Calculated properties

We ran r²SCAN + spin-orbit coupling on HfTa$_{4}$Fe$_{5}$ (No. 123) and found that its orbital magnetic moment of hafnium with spins along c is -0.035 Bohr magnetons and its orbital moment of Hf for a-axis magnetisation is -0.028 Bohr magnetons.
We ran r²SCAN + spin-orbit coupling on CrHfSe$_{4}$ (No. 10) and found that its μ$_{orb}$ of Cr (spins ∥ b) is -0.004 Bohr magnetons and its m$_{orb}$(Cr) for M ∥ [3 0 $\bar{4}$] is -0.002 Bohr magnetons.
We ran r²SCAN + spin-orbit coupling on Co$_{2}$Pt$_{9}$Cu (No. 123) and found that its μ$_{orb}$ of Co (spins ∥ b) is 0.036 Bohr magnetons and its orbital magnetic moment of cobalt with spins along c is 0.048 Bohr magnetons.
When C$_{5}$H$_{9}$Br$_{4}$FeN$_{2}$ (No. 4) is calculated with r²SCAN + spin-orbit coupling, the orbital moment of Fe with magnetisation in the [−0.60 0 1] direction is 0.064 Bohr magnetons and the orbital moment of Fe with magnetisation in the [1 0 0.64] direction is 0.063 Bohr magnetons.
When Mn$_{5}$Ge$_{3}$B (No. 193) is calculated with r²SCAN + spin-orbit coupling, the orbital magnetic moment of germanium with spins along c is -0.002 Bohr magnetons and the orbital moment of Ge for a-axis magnetisation is -0.001 Bohr magnetons.
When Sr$_{8}$Fe$_{2}$Ru$_{2}$O$_{13}$ (No. 12) is calculated with r²SCAN + spin-orbit coupling, the μ$_{orb}$ of Fe (spins ∥ b) is 0.021 Bohr magnetons, the μ$_{orb}$ of Ru (spins ∥ b) is 0.130 Bohr magnetons, the orbital moment of Fe with magnetisation in the [1 0 −0.82] direction is 0.019 Bohr magnetons and the orbital moment of Ru with magnetisation in the [1 0 −0.82] direction is 0.024 Bohr magnetons.
We ran r²SCAN + spin-orbit coupling on FeSn$_{2}$F$_{11}$ (No. 72) and found that its μ$_{orb}$ of Fe (spins ∥ b) is 0.011 Bohr magnetons and its orbital magnetic moment of iron with spins along c is 0.011 Bohr magnetons.
We ran r²SCAN + spin-orbit coupling on Zr$_{4}$Fe$_{4}$Si$_{7}$ (No. 139) and found that its orbital magnetic moment of iron with spins along c is 0.043 Bohr magnetons and its orbital moment of Fe for a-axis magnetisation is 0.051 Bohr magnetons.